Calculated properties

Crystal; Symmetry; Method; Result
GeAs4S8; F-43m; r²SCAN; "calculated band-gap deformation potential dE_g/d ln V -0.34 eV; calculated derivative of the smallest direct gap with respect to ln V -0.69 eV"
Bi2ZnO4; C2/m; r²SCAN; "calculated band-gap deformation potential dE_g/d ln V 0.61 eV; calculated derivative of the smallest direct gap with respect to ln V -0.37 eV"
AgAu2F8; C2; r²SCAN; "calculated band-gap deformation potential dE_g/d ln V 1.47 eV; calculated derivative of the smallest direct gap with respect to ln V 2.01 eV; fractional change in magnetic moment per fractional change in volume 0.09"
MgSb2O2(PO4)2; P1; r²SCAN; "calculated band-gap deformation potential dE_g/d ln V 5.11 eV; calculated derivative of the smallest direct gap with respect to ln V 4.88 eV"